First-principles data

| Formula | Space group | Theory | Remark | Formation energy per atom [eV per atom] |
|---|---|---|---|---|
| Au2Ni4MnMgN2 | I4/mmm, #139 | DFT (PBEsol) | not the ground state | -0.25 |
| Hf2Y | R-3m, #166 | r2SCAN meta-GGA | - | 0.14 |
| Ga2C | P-3m1, #164 | PET-MAD-S 1.6 (machine-learned potential) | - | 0.57 |
| ordered AgZnInSe1.5S1.5 | P1, #1 | DFT (PBEsol) | doubtful: it relaxed to a cell whose proportions differ from the given one's by over 8% | -0.50 |